{"compound": "rubidium potassium bismuth bromide (RbK2BiBr6)", "space_group": "No. 146", "method": "r2SCAN shifted to the HSE06 gap with spin–orbit coupling", "photon energy at which the direct absorption coefficient reaches 1 μm⁻¹ [eV]": 3.44, "calculated E_onset − Eg [eV]": 0.02, "photon energy at which the direct absorption coefficient reaches 10 μm⁻¹ [eV]": 3.44, "direct absorption coefficient at 589 nm [per μm]": 0.00, "theoretical maximum power conversion efficiency of a 0.5 μm thick solar cell from direct absorption [%]": 1.5}
{"compound": "calcium vanadium oxide (CaVO2)", "space_group": "No. 166", "method": "r2SCAN+U", "enthalpy of formation [eV atom⁻¹]": -2.71}